DFT results

PBE+D3(BJ) predicts that SSe4Sn3Te (P3m1) has a volume of 26 Å³ per atom.
MS2 gives ordered ReS0.25Te1.75 (P3m1) (remark: doubtful) a net moment of 0.2 μB per atom.
DFT (r2SCAN) predicts that beta-CSi (shear strain of +1.2% between the [001] and [110] directions) has a hole mass (harmonic mean over directions) of 0.501 m_e, an energy relative to the unstrained cell of 1.212 meV/atom and a shear stress of 3.134 GPa. Experimentally, unstrained CSi (3C, F-43m) has a hole mass of 0.45 m_e.
DFT (LDA) gives CoHg3O4 (Cm) (remark: doubtful: it includes the strain energy of another functional's geometry) an energy of formation of -0.6 eV per atom.
PET-OMAD-S+D3(BJ) (machine-learned potential) gives AlAs3B2 (P-3m1) (at 1.5 GPa) a volume of 15 Å³ per atom.
DFT (PBEsol) predicts that O6RuSr2Ti (P4/mmm) (+1.6% isotropic strain within the (001) plane) has a volume of 12 Å³ per atom.
r2SCAN+D3(BJ) gives CdGa2As2 (Cmmm) (at 4 GPa) (remark: doubtful) a density of states within about 0.2 eV of the Fermi level of 0.357 states/eV per atom.
PBE+U predicts that F7Li3Mn2 (C2/c) has a lattice constant a of 10.96 Å, a lattice constant b of 5.259 Å, a lattice constant c of 9.904 Å and a β of the conventional cell of 100.0 °.
PET-OMAD-S (machine-learned potential) predicts that Ga2RuSc4Zn (R-3m) has an elastic constant C44 of 34.21 GPa.
PET-OMat-S (machine-learned potential) predicts that Pb2CGe (R3m) has an energy of formation of 0.4 eV per atom.
r2SCAN+D3(BJ) predicts that AlN4Sc2Y (I4/mmm) (remark: without LO-TO splitting) has a top optical phonon of 562 cm⁻¹.
HSE03 predicts that ordered Ga0.5Sc0.5N (P4/mmm) has a theoretical band gap of 0.4 eV.